DFT results

When an atomically thin sheet of GeMnP2S6 is calculated with DFT-PBEsol, the avg. NN distance rNN is 2.162 Å, the geometric thickness (center to center of the outermost atoms) is 3.258 Å, the lattice parameter a is 6.114 Å and the S-site bond distance averaged over the first neighbor shell is 2.043 Å.
We ran DFT (r2SCAN) on ordered Sn0.25Si0.75O2 [#12] (+1% biaxial strain in (100), no Poisson relaxation) and found that its avg. NN distance rNN is 1.816 Å, its shortest center-to-vertex distance in the Si coordination polyhedron is 1.772 Å and its largest Si–ligand distance in the first coordination shell is 1.886 Å.
We ran DFT (r2SCAN) on ordered Hg0.25Cd0.75S0.5Se0.5 [#25] (constrained to the HgZn3S2Se2 lattice) and found that its avg. NN distance rNN is 2.426 Å and its mean distance d_avg of the 4 nearest atoms from the Cd site is 2.446 Å.
We ran DFT-PBE on Zr2NbN3 [Immm] (+2.4% biaxial strain in the (001) plane, other dimensions held) and found that its avg. NN distance rNN is 2.290 Å, its shortest center-to-vertex distance in the Nb coordination polyhedron is 2.303 Å and its largest Nb–ligand distance in the first coordination shell is 2.320 Å.
When HfO4V [#65] (-1.5% [001] uniaxial strain, lateral dimensions fixed) is calculated with DFT-PBE, the avg. NN distance rNN is 1.961 Å, the shortest center-to-vertex distance in the Hf coordination polyhedron is 2.056 Å and the largest Hf–ligand distance in the first coordination shell is 2.095 Å.
When BiLi3S3 [#161] (constrained to the Li3BiSe3 lattice) is calculated with DFT-PBEsol, the avg. NN distance rNN is 2.483 Å and the mean distance d_avg of the 5 nearest atoms from the S site is 2.568 Å.
When Ni4Sb3S5 [R3] (on the lattice of Ni4As3S5) is calculated with DFT (r2SCAN), the avg. NN distance rNN is 2.293 Å and the mean distance d_avg of the 4 nearest atoms from the Sb site is 2.463 Å.
We ran DFT-PBEsol on osbornite (NTi) (+3% biaxial strain in (110), no Poisson relaxation) and found that its avg. NN distance rNN is 2.135 Å, its shortest center-to-vertex distance in the Ti coordination polyhedron is 2.135 Å and its largest Ti–ligand distance in the first coordination shell is 2.166 Å.
We ran DFT-PBEsol on SnTe [#225] (constrained to the GeTe lattice) and found that its avg. NN distance rNN is 2.952 Å and its mean distance d_avg of the 6 nearest atoms from the Sn site is 2.952 Å.
We ran DFT (LDA) on an atomically thin sheet of ordered TiS1.5Se0.5 (uniaxial strain of +2% parallel to the shortest primitive vector, no Poisson relaxation) and found that its avg. NN distance rNN is 2.385 Å, its geometric thickness (center to center of the outermost atoms) is 3.098 Å, its shortest center-to-vertex distance in the Ti coordination polyhedron is 2.334 Å and its largest Ti–ligand distance in the first coordination shell is 2.591 Å.
When Cd3SeTe2 [#5] (+3% biaxial strain in (001), no Poisson relaxation) is calculated with DFT-PBEsol, the avg. NN distance rNN is 2.804 Å, the shortest center-to-vertex distance in the Te coordination polyhedron is 2.865 Å and the largest Te–ligand distance in the first coordination shell is 2.885 Å.
We ran DFT-PBEsol on CsKMgSe2 [#115] (constrained to the CsKMgTe2 lattice) and found that its avg. NN distance rNN is 3.180 Å and its mean distance d_avg of the 2 nearest atoms from the Se site is 2.971 Å.
When ScInN2 [P4/mmm] (-1.5% uniaxial strain along [100], other dimensions held) is calculated with DFT-PBEsol, the avg. NN distance rNN is 2.260 Å, the shortest center-to-vertex distance in the N coordination polyhedron is 2.260 Å and the largest N–ligand distance in the first coordination shell is 2.304 Å.
When MgTaNbO6 [P-421m] (+3% biaxial strain in the (100) plane, other dimensions held) is calculated with DFT-PBEsol, the avg. NN distance rNN is 2.014 Å, the shortest center-to-vertex distance in the Mg coordination polyhedron is 2.137 Å and the largest Mg–ligand distance in the first coordination shell is 2.197 Å.
When In5Ga3Se8 [P3m1] (+2.4% shear strain between [0001] and [1-100]) is calculated with r2SCAN+D3(BJ), the avg. NN distance rNN is 2.576 Å, the shortest center-to-vertex distance in the Ga coordination polyhedron is 2.507 Å and the largest Ga–ligand distance in the first coordination shell is 2.614 Å.
We ran DFT-PBEsol on MoNbO8V2 [#65] (+1.6% [001] uniaxial strain, lateral dimensions fixed) and found that its avg. NN distance rNN is 1.954 Å, its shortest center-to-vertex distance in the V coordination polyhedron is 1.943 Å and its largest V–ligand distance in the first coordination shell is 1.972 Å.